DFT results

transition-state theory on PBEsol run on a single P adatom on Ru(10-10) (remark: the same calculation in r2SCAN+rVV10 missed its lab check on barriers) finished: single-path hopping rate in the second most favourable direction at 25 °C = 4.1e-09 s⁻¹, single-path hopping rate in the second most favourable direction at 100 °C = 7.1e-05 s⁻¹, single-path hopping rate in the second most favourable direction at 250 °C = 4.7 s⁻¹, single-path hopping rate in the second most favourable direction at 400 °C = 2200 s⁻¹
transition-state theory on rev-vdW-DF2 with r2SCAN+rVV10's prefactor run on a single S adatom on bare InAs(110) (remark: the same calculation in r2SCAN+rVV10 missed its lab check on barriers) finished: single-path hopping rate in the second most favourable direction at 25 °C = 0.023 s⁻¹, single-path hopping rate in the second most favourable direction at 100 °C = 18 s⁻¹, single-path hopping rate in the second most favourable direction at 250 °C = 37000 s⁻¹, single-path hopping rate in the second most favourable direction at 400 °C = 2.5e+06 s⁻¹
transition-state theory on r2SCAN+rVV10 run on isolated Cr adatom on Cu(110) (remark: this method missed its lab check on barriers) finished: single-path hopping rate in the second most favourable direction at 25 °C = 1.3e-06 s⁻¹, single-path hopping rate in the second most favourable direction at 100 °C = 0.0068 s⁻¹, single-path hopping rate in the second most favourable direction at 250 °C = 120 s⁻¹, single-path hopping rate in the second most favourable direction at 400 °C = 26000 s⁻¹
transition-state theory on PBEsol with r2SCAN+rVV10's prefactor run on isolated Si adatom on Ag(110) (remark: the same calculation in r2SCAN+rVV10 missed its lab check on barriers) finished: single-path hopping rate in the second most favourable direction at 25 °C = 4.4e-11 s⁻¹, single-path hopping rate in the second most favourable direction at 100 °C = 1.7e-06 s⁻¹, single-path hopping rate in the second most favourable direction at 250 °C = 0.29 s⁻¹, single-path hopping rate in the second most favourable direction at 400 °C = 230 s⁻¹
transition-state theory on rev-vdW-DF2 with r2SCAN+rVV10's prefactor run on lone Re ad-atom directly on AlN(10-10), with no layer in between (remark: the same calculation in r2SCAN+rVV10 missed its lab check on barriers; assumes that the spin changes freely along the path; functionals disagree on its spin) finished: single-path hopping rate in the second most favourable direction at 25 °C = 1.5e-18 s⁻¹, single-path hopping rate in the second most favourable direction at 100 °C = 2.7e-12 s⁻¹, single-path hopping rate in the second most favourable direction at 250 °C = 3.7e-05 s⁻¹, single-path hopping rate in the second most favourable direction at 400 °C = 0.33 s⁻¹
transition-state theory on PBEsol run on a single O adatom on Rh(110) (remark: the same calculation in r2SCAN+rVV10 missed its lab check on barriers) finished: single-path hopping rate in the second most favourable direction at 25 °C = 11 s⁻¹, single-path hopping rate in the second most favourable direction at 100 °C = 2700 s⁻¹, single-path hopping rate in the second most favourable direction at 250 °C = 1.4e+06 s⁻¹, single-path hopping rate in the second most favourable direction at 400 °C = 4.5e+07 s⁻¹